Computed values

AgGaO₂ (112̄0) surface (P3m1, No. 156), t_film = 7.8 Å by PBEsol => average nearest-neighbor distance 1.925 Å, distance between the top and bottom atomic planes of the slab 7.221 Å, minimum atomic pair distance r_min 1.788 Å
Ag (3 1 1) surface, t_film = 12.5 Å by PBE => average nearest-neighbor distance 2.880 Å, distance between the top and bottom atomic planes of the slab 11.06 Å, minimum atomic pair distance r_min 2.854 Å
GeLiTl (101̄0) surface (P6₃mc, No. 186), t_film = 7.8 Å by PBEsol => average nearest-neighbor distance 2.657 Å, distance between the top and bottom atomic planes of the slab 5.678 Å, minimum atomic pair distance r_min 2.475 Å
ordered Cs₀.₅K₀.₅F (1 1 0) surface (P4/mmm, No. 123), t_film = 11.4 Å by r2SCAN => average nearest-neighbor distance 2.739 Å, distance between the top and bottom atomic planes of the slab 9.062 Å, minimum atomic pair distance r_min 2.570 Å